Calculated properties

* monoclinic Ge$_{3}$Si$_{2}$Sn$_{5}$ (Cm), point defect Al$_{Sn}$ (next to 4 Sn), on 1 of 15 sublattice sites: SCAN electronic density of states near the Fermi level (within about 0.4 eV) 0.104 states/eV per atom
* LiAg7 (Fm-3m), In substituting for Ag (next to 12 Ag), 14.3% In: LDA (remark: doubtful) electronic density of states near the Fermi level (within about 0.4 eV) 0.232 states/eV per atom
* WVS4 (P-6m2), neutral V-on-W antisite, 24-atom cell: PBE electronic density of states near the Fermi level (within about 0.4 eV) 0.375 states/eV per atom, spin polarisation near the Fermi level -19.75 %, net μ$_{spin}$ per cell 3.424 μB, maximum site-projected spin moment 1.008 μB
* HfTiSe2Te2 (P3m1), neutral Te-on-Se antisite (next to 3 Ti), 24-atom cell: LDA electronic density of states near the Fermi level (within about 0.4 eV) 0.341 states/eV per atom
* orthorhombic NbW$_{3}$ (Cmmm), point defect V$_{W}$[0] (8-fold site), supercell of 36 atoms: PBEsol electronic density of states near the Fermi level (within about 0.4 eV) 0.580 states/eV per atom
* cubic AuNb$_{3}$ (Pm$\bar{3}$n): SCAN electronic density of states near the Fermi level (within about 0.4 eV) 1.118 states/eV per atom
* rhombohedral CHf$_{2}$N (R$\bar{3}$m), point defect C$_{N}$[0], supercell of 28 atoms: PBEsol electronic density of states near the Fermi level (within about 0.4 eV) 0.215 states/eV per atom
* hexagonal AgC$_{2}$KMo$_{2}$ (P$\bar{6}$m2), point defect V$_{C}$[0], supercell of 24 atoms: PBE electronic density of states near the Fermi level (within about 0.4 eV) 0.674 states/eV per atom